Computed values

Compound, Symmetry, System, Functional, Remark, Result
tetragonal Ga4BP5, I-4, fixed Ga4BAs5 cell, HSE06, -, theoretical smallest direct gap 2.256 eV
orthorhombic InGa2N2As, Imm2, "+1.5% equibiaxial strain in (001), other strain components zero", MACE-MPA-0 (machine-learned potential), doubtful: it relaxed to a cell whose proportions differ from the given one's by over 8%; without LO-TO splitting, ω_max(Γ) 435 cm^-1